Within HSE06, Sb on Ga's site in Ga3AlP4 (P-43m) (an ordered alloy) is found to have a dNN(Sb–P) at q = +2 of 2.48 angstrom, an off-center displacement of Sb (charge state +2) of 0.01 angstrom, a dNN(Sb–P) at q = 0 of 2.58 angstrom and an off-center displacement of Sb (charge state 0) of 0.18 angstrom.

An interstitial hydrogen atom paired with an interstitial hydrogen atom (Hᵢ–Hᵢ) in hexagonal lanthanum sesquioxide (charge 0, C2h symmetry, local vibrational mode: the highest of 4, mainly a stretch of H-H) was studied in r2SCAN, where its mode kinetic energy fraction on one of the two defect H atoms equals 0.50, its modal KE fraction on the other defect H equals 0.50 and its angle of the mode eigenvector to the crystallographic c axis at the second of the defect's two hydrogen atoms equals 76 degrees.

Rhenium incorporated on the vanadium sublattice (Re_V) in hexagonal vanadium(III) nitride (P6̄m2) (chemical-potential range limited by precipitation of the pure elements or by vacancies forming spontaneously, without other compounds as competing phases) was studied in RPBE on r2SCAN geometries (remark: not checked against measurements), where its dissolution energy of Re from bulk Re (V-rich) equals 2.04 eV and its dissolution energy of Re from bulk Re (N-rich) equals 0.10 eV.

Within HSE06 on r2SCAN geometries, a Ga atom (neighbours O at 1.84, 1.88, 1.88 and 1.93 Å; nearest metal Ga at 2.85 Å; 2.32 Å from the defect) at an O vacancy holding one H (charge 0; as H on metal; the missing O was bonded to 1 In and 2 Ga; nearest metals Ga at 1.8 Å, Ga at 2.3 Å, Ga at 3.1 Å, In at 3.4 Å and Ga at 3.5 Å) in amorphous In-Ga-Zn-O (In:Ga:Zn = 1:2:1) (remark: a learned potential made the glass; this form is never the stable one in HSE06) is found to have an integrated s spin density within the atom's PAW sphere of 0.003 electrons, a np↑ − np↓ within the atomic PAW sphere of 0.002 electrons and a d contribution to the atomic spin moment inside the PAW sphere of 0.000 electrons.

AlI adsorbed on the Cl-precovered (6.9 nm⁻²), Al/Rh-terminated RhAl(110) surface (surface cell area 1.01 nm²) was studied in rev-vdW-DF2 (remark: this method missed its lab check on clean surfaces; an adsorbed state may be short-lived), where its surface binding energy of the adsorbate, Eb (negative if bound) equals -3.22 eV and its adsorption energy penalty vs. the clean surface (positive = weaker binding) equals -0.12 eV.

an Cu atom inserted into amorphous W₄N (initially placed in the largest voids and relaxed, averaged over sites) was studied in RPBE on r2SCAN geometries (remark: the same calculation in r2SCAN missed its lab check; a learned potential made the glass; an estimate, as the glass settled further at some sites; single hops understate the barrier to diffusion), where its saddle-point energy of the lowest-barrier hop relative to bulk Cu equals 2.75 eV.

Fe on Sn's site in rutile SnO2 (P42/mnm) (charge -1, 5 unpaired electrons, no free-carrier scattering, 1e20 defects/cm³) was studied in HSE06 (partly with r2SCAN force constants) + T-matrix and Boltzmann transport (remark: the same calculation in r2SCAN missed its lab check on dopants that give free carriers; the defect's scattering is probably a little low; leaves out scattering by the defect's spin or reorientation), where its lattice thermal conductivity perpendicular to the c axis at 300 K equals 37.9 W m-1 K-1 and its κL ∥ c at 300 K equals 55.8 W m-1 K-1.

Within harmonic transition-state theory on RPBE//rev-vdW-DF2, the reaction Rh(EtCp)(chd)* → Rh(EtCp)* + chd* on Rh(211) (chd: 1,3-cyclohexadiene) (remark: an adsorbate's ring lies on the surface, and has nearly left its metal; DFT didn't follow the whole path) is found to have a 200 °C forward rate constant, log10(k/s⁻¹) of 13.0, a 300 °C forward rate constant, log10(k/s⁻¹) of 13.1, a 400 °C forward rate constant, log10(k/s⁻¹) of 13.1 and a log10(k_rev/s⁻¹) at 300 °C, per site at unit coverages of -5.7.

The ligand transfer F* + AlCl(CH3)2 → CH3* + AlFCl(CH3), which hands CH3 to a top Sc atom (originally bonded to 6 F) on hexacoordinate site on the (100) face of ScF₃ (1.62 nm² surface cell) was studied in RPBE//r2SCAN+rVV10 (remark: not checked against measurements), where its reactant adsorption energy before reaction (negative means binding) equals -0.57 eV, its ΔEr from isolated reactants to desorbed products equals 0.73 eV, its ΔE from separated reactants to adsorbed products, prior to desorption equals -0.68 eV and its product desorption energy equals 1.41 eV.

Within LC-ωPBE-D3(BJ)/SMD//B3LYP-D4 with no outer waters, the aqueous conversion of [WO2(C3H4O3)(OH)(H2O)]⁻ (distorted octahedral, singlet, ligand bound by 1 alcohol O and 1 carboxyl O) to [WO2(C3H4O3)(OH)]⁻ (trigonal bipyramidal, singlet, ligand bound by 1 alcohol O and 1 carboxyl O) (balanced by liquid water; ligand, in any protonation state: L-lactate) (remark: not checked against measurements) is found to have a standard Gibbs energy change (ΔG°, 25 °C) of -0.9 kJ/mol.

diffusion of the pair of substitutional S and a vacancy on Ni sites along the Σ7 (321)[-111] symmetric tilt grain boundary in CsCl-type NiAl was studied in PBEsol (remark: not checked against measurements), where its E_seg relative to the same defect in bulk NiAl (negative = bound) equals -1.47 eV.

Within PBEsol ΔSCF on r2SCAN+rVV10 geometries, a C atom (in CO; bonded to O, and to 3 Pt of the surface) of the adsorbed product of the step Ni(CO)4 → Ni(CO)3* + CO* on clean Pt(111) (surface coverage 0.94 nm⁻²) (remark: not checked against measurements; the program warned about the relaxation's electronic state; the product may have lower forms) is found to have a C 1s BE shift (adsorbate-free surface WF added, ref. C bound to O and Ni in Ni(CO)₄ gas) of -2.29 eV.

Within ωB97M-V//r2SCAN+rVV10, the reaction Ga(CH3)2* → GaCH3* + CH3* (decomposition of an adsorbed fragment; the group's CH3 moves to a surface Al atom that is three or more bonds from its site, and its Ga atom bonds to a surface As atom that is two bonds from its site) at two bonded surface atoms (Al-CH3 and As-Ga(CH3)2) on otherwise uncovered (110) surface of AlAs (1.36 nm² surface cell) (remark: not checked against measurements) is found to have a reaction energy of 0.68 eV and a ΔEr to the product at the lowest-energy site found of 0.12 eV.

A selenium vacancy paired with nitrogen incorporated on the selenium sublattice (VSe–NSe) in 2H-tungsten(IV) selenide (2H polytype, at the measured lattice, charge +1, C3v symmetry, local vibrational mode: the highest of 2, 2-fold degenerate) was studied in r2SCAN, where its harmonic vibrational frequency equals 722 cm^-1, its harmonic vibrational frequency ω calculated with the smaller number of displacements used for comparing DFT functionals equals 724 cm^-1 and its harmonic LVM frequency (defect nitrogen as ¹⁵N instead of ¹⁴N) equals 698 cm^-1.

A surface Ta atom (bonded to H and 4 N, and to Si of the adsorbate; 0.5 Å below the adsorbate-free surface's top heavy atom; one of 2 alike) beside reacted SiH3 (split into SiH (on N and Ta) and 2 × H (on Ta)) on bare cubic TaN(100), distorted (coverage 0.65 per nm²) was studied in PBEsol ΔSCF on r2SCAN+rVV10 geometries (remark: its lab check passed, but had no case like this; the thin slab distorts; the surface is metastable, as it has a lower form; the slab is probably too thin, so it may be 0.4 eV off; other products may be lower), where its Ta 4f7/2 relative binding energy (substrate line set to zero) equals -0.98 eV.

a cluster of 4 Sb atoms on the bare RuAl(110) surface (most favorable adsorption geometry found, cluster unreacted with the surface) was studied in PBEsol (remark: the same calculation in r2SCAN+rVV10 missed its lab check), where its binding energy per atom relative to isolated adatoms (positive = bound) equals 0.04 eV, its reaction energy for cluster(N) → cluster(N−1) + isolated adatom, all adsorbed equals 0.13 eV, its per-atom atomization energy of the supported cluster, to free atoms and the bare surface equals 4.65 eV and its E_frag (2 + 2 atoms, fragments adsorbed) equals 0.00 eV.

A Si atom (in H2ISi; bonded to 2 H and I, and to O of the surface) of reacted SiH2I2 (split into H2ISi (on O) and I (on Ti)) on hydroxylated anatase TiO₂ (001) facet with 4.7 singly coordinated OH groups per nm² (surface coverage 0.78 nm⁻²) was studied in PBEsol ΔSCF on r2SCAN+rVV10 geometries (remark: not checked against measurements; the real surface's full reconstruction is left out; other products may be lower), where its Si 2p3/2 core-level shift relative to Si bonded to 2 H and 2 I in gas-phase SiH₂I₂ equals -1.35 eV.

Within r2SCAN, the recoil ejection of WCl from the surface of clean W(110) + 1.2 Cl/nm² (kick along the outward normal to the group WCl as a whole with ligands that it shared with its neighbours, which has 10 W-W and 2 Cl-W bonds to the surface and whose W lies 1.91 Å below the highest atom, 0.85 nm² cell at 0 K) (remark: this method missed its lab check on differences between elements' cohesive energies) is found to have an energy cost of removing a neutral WCl group with both fragment and surface held rigid of 10.79 eV.

A zirconium vacancy paired with tungsten incorporated on the hafnium sublattice (VZr–WHf) in hafnium zirconate (Pc) (polar orthorhombic phase, Hf and Zr in alternate (001) planes, charge 0, atom: O with 1 O at 1.49 Å and 1 Hf at 2.11 Å, 1.7 Å from the defect) was studied in r2SCAN, where its ground-state Bader charge of O equals -0.62 e and its Δq_Bader(O) relative to the pristine bulk equals 0.70 e.

the reaction AlH(CH3)2* → AlH(CH3)* + CH3* on Al-terminated Al3Ti(110) precovered with 3.6 N(CH3)2 per nm² (1.4 nm² cell) was studied in rev-vdW-DF2 (remark: this method missed its lab check on clean surfaces' barriers; the layer rearranges into a higher form than its reference, and a lower one may exist; the saddle has no imaginary mode on a rigid slab), where its reverse Ea relative to isolated adsorbed products equals 0.52 eV.

Within ωB97M-V//ωB97X-D3(BJ), gaseous Zr(vinyl)(NMe2)3 (name: tris(dimethylamido)(vinyl)zirconium) is found to have an E(cation//rearranged cation) − E(cation//neutral) of -0.93 eV.

Within binary-encounter-Bethe (BEB) theory on G0W0 levels//ωB97X-D3(BJ), gaseous BMe2(NH3) (name: amminedimethylboron) (remark: not checked against measurements) is found to have a Maxwell-averaged electron ionisation rate coefficient ⟨σv⟩ at Te = 2 eV of 1.9e-15 m³/s, a Maxwell-averaged electron ionisation rate coefficient ⟨σv⟩ at Te = 3 eV of 7.3e-15 m³/s, a Maxwell-averaged electron ionisation rate coefficient ⟨σv⟩ at Te = 5 eV of 2.9e-14 m³/s and a Maxwell-averaged electron ionisation rate coefficient ⟨σv⟩ at Te = 10 eV of 1.1e-13 m³/s.

A Ga atom (bonded to 4 O; 2.92 Å from the defect) at interstitial H (charge -1; as a hydroxyl; nearest metals Zn at 2.6 Å, In at 2.7 Å, Ga at 2.8 Å, In at 2.9 Å and In at 2.9 Å) in amorphous In-Ga-Zn oxide (In:Ga:Zn = 5:1:6) was studied in r2SCAN (remark: such values missed their lab check; a learned potential made the glass; it may ionize in a larger cell; metals trap two of the electrons, and in HSE06 such forms are almost never as stable as charge +1), where its nuclear quadrupole coupling constant C_Q of ⁷¹Ga equals -15.9 MHz and its quadrupolar asymmetry parameter ηQ equals 0.88.

Within HSE06 on r2SCAN geometries, a Ga atom (bonded to 6 O at 1.88 to 2.31 Å) in amorphous In-Ga-Zn-O (In:Ga:Zn = 3:2:1) (quenched structure 6, no defects) (remark: such values missed their lab check; a learned potential made the glass) is found to have a nuclear quadrupole coupling constant C_Q of ⁷¹Ga of -26.2 MHz.